First-principles data

Compound; Symmetry; Functional; Remark; Onset of direct absorption at 1 per μm [eV]; Calculated onset above band gap [eV]; Onset of direct absorption at 10 per μm [eV]; Direct absorption at 589 nm [per μm]; Efficiency of an ideal solar cell 0.5 μm thick by direct absorption [%]
monoclinic Li4CoFe3(PO4)4; No. 6; r2SCAN+U shifted to the HSE06 gap; -; 4.52; 1.11; 6.42; 0.00; 0.1
francisite-type BiCu3O2(SeO3)2Br; -; r2SCAN+rVV10 shifted to the HSE06 gap; -; 3.21; 0.28; 3.30; 0.00; 2.6
Ni(VO)2(PO4)2·4H2O; I4/m; r2SCAN+U shifted to the HSE06 gap; -; 4.18; 0.29; 6.58; 0.00; 0.0
orthorhombic Nd3EuO4Cl4; No. 25; r2SCAN shifted to the HSE06 gap; 4f levels left out; 2.86; 0.00; 3.04; 0.00; 6.2
GaBr2; Pnna; r2SCAN+rVV10 shifted to the HSE06 gap; -; 4.12; 0.41; 4.33; 0.00; 0.1
orthorhombic Mg2SiO4; No. 36; r2SCAN shifted to the HSE06 gap; -; 6.85; 0.10; 7.82; 0.00; 0.0
ilmenite-type ZnSiO3; -; r2SCAN shifted to the HSE06 gap; -; 6.18; 0.22; 7.09; 0.00; 0.0
hexagonal SrZnOTe; No. 186; r2SCAN shifted to the HSE06 gap; -; 2.95; 0.05; 4.01; 0.00; 4.9
monoclinic Cs2NpCl4F2; No. 12; r2SCAN+rVV10 shifted to the HSE06 gap; -; 4.03; 0.09; 6.41; 0.00; 0.0
C7H6ClFN2S; P-1; r2SCAN+rVV10 shifted to the HSE06 gap; -; 4.36; 0.08; 4.46; 0.00; 0.0
Ba4CuRe2O12; C2/m; r2SCAN shifted to the HSE06 gap; -; 3.66; 0.46; 4.17; 0.00; 0.9
rhombohedral KCu2AsBr6; No. 148; r2SCAN+rVV10 shifted to the HSE06 gap; -; 3.00; 0.09; 3.14; 0.00; 4.5
orthorhombic Rb2BeGeSe4; No. 70; r2SCAN+rVV10 shifted to the HSE06 gap; -; 3.01; 0.29; 3.61; 0.00; 4.2
rhombohedral TlSrF3; No. 161; r2SCAN shifted to the HSE06 gap; -; 5.64; 0.14; 5.74; 0.00; 0.0
monoclinic CaUMo4O16; No. 13; r2SCAN shifted to the HSE06 gap; -; 3.98; 0.07; 4.50; 0.00; 0.0
trigonal LaGaPoO6; No. 163; r2SCAN shifted to the HSE06 gap; -; 3.71; 0.28; 3.95; 0.00; 0.6